compound & symmetry & case & theory & result \\
\hline
Ta$_4$Rh$_5$(1 0 0) surface & I4/mmm & 8.4 Å film & hybrid DFT (HSE06) & theoretical E$_{gap}$ 0.00 eV \\
PtNi2 & Cmcm & (001) surface, 9.2 Å film & r2SCAN+rVV10 & work function φ 5.21 eV \\
La$_2$IrPd & P2$_1$/m & - & DFT (PBEsol) & lattice parameter a 5.880 angstrom; cell length b 4.358 angstrom; c-axis length 7.888 angstrom; density 10.08 g cm⁻³; average nearest-neighbor distance 2.937 angstrom; β (conventional cell) 110.1 ° \\
Pb$_3$Sn$_2$S$_3$Se$_2$ & Cm & As-on-Se substitution (next to 6 Pb), 1 in 6 & DFT (r2SCAN) & substitutional energy 1.51 eV \\